Within DFT (PBEsol), Sr substituting for Rh in Ti2Rh [I4/mmm] (1 in 9) is found to have a substitution energy of 5.84 eV.

Within BEEF-vdW, a neutral Pt-site vacancy in a sheet of NiPt3O8 (36-atom cell) (remark: doubtful) is found to have a net spin moment of the cell of 2 μB.

A (111)-oriented surface of SnFe3 [Pm-3m, no. 221] (4.3 Å film) was studied in DFT (r2SCAN), where its work function equals 4.60 eV.

Within Stillinger-Weber (force field), Hg5S2Se3 [Cm, no. 8] is found to have a shear modulus (Hill average) of 20.75 GPa, a Young's modulus (Hill average) of 55.60 GPa, a highest zone-centre vibration of the computed cell of 340.4 cm⁻¹, a Poisson's ratio (Hill average) of 0.340, a longitudinal speed of sound in a polycrystal of 3.256 km/s and a transverse speed of sound in a polycrystal of 1.605 km/s.

W substituting for Nb (site 2 of 2) in Ti2Si3Nb2C7 [Cm] (1 in 6) was studied in hybrid DFT (HSE06) (remark: doubtful: it includes the strain energy of another functional's geometry), where its substitution energy equals 1.12 eV.

Within hybrid DFT (HSE06), the (001) surface of Tl2WCl4Br2 [C2/m] (11.4 Å film) (remark: doubtful: it includes the strain energy of another functional's geometry) is found to have a surface energy of 0.01 J/m2.

Within r²SCAN+SOC, a neutral Ir-site vacancy in Ir3HfB4 [P-3, no. 147] (48-atom cell, from the pure elements) (remark: doubtful: it includes the strain energy of another functional's geometry) is found to have a defect formation energy of 2.33 eV.

Measurements on undoped YCuO2 (phase not stated) find an optical gap of 3.5 eV. Within DFT (r2SCAN), Ba substituting for Y in 2H-YCuO2 [P63/mmc] (1 in 8) is found to have a calculated widest gap near the Fermi level of 2.966 eV and a calculated gap between filled and empty levels of 0.000 eV.

Within rev-vdW-DF2, Al-site Pb in CsCl-type AlIr (3.12% Pb) is found to have a density of states within about 0.4 eV of the Fermi level of 0.430 states/eV per atom.

Within DFT (r2SCAN), the (100) surface of Mg3SSe2 [Immm] (7.6 Å film) is found to have a calculated smallest direct gap of 2.067 eV.

Within DFT (r2SCAN), Zr5Sb3S [P63/mcm, no. 193] is found to have a lattice constant a of 8.461 Å and a lattice constant c of 6.094 Å.

A film, in (100) orientation, of Cu5NiPt4 (about 13 Å thick (on the ordered crystal's own axes)) was studied in MS-B86bl (remark: doubtful), where its work function equals 4.84 eV.